{"formula": "(10-10) RhCo surface", "sg": "R-3m", "case": "4.6 Å film", "xc": "PET-OMat-S (machine-learned potential)", "surface energy [J m-2]": 2.20}
{"formula": "(11-20) HfSiC2 surface", "sg": "R3m", "case": "6.6 Å film", "xc": "DFT (PBEsol)", "ionization energy [eV]": 3.87}
{"formula": "(11-20) rhombohedral BiAlO3 surface", "case": "8.1 Å film", "xc": "DFT (r2SCAN)", "E_vac − E_CBM [eV]": 2.14}
{"formula": "(010) orthorhombic cesium lead tribromide surface", "sg": "Pnma", "case": "4.5 Å film", "xc": "DFT (LDA)", "remark": "doubtful: it includes the strain energy of another functional's geometry", "surface energy [J m-2]": 0.26}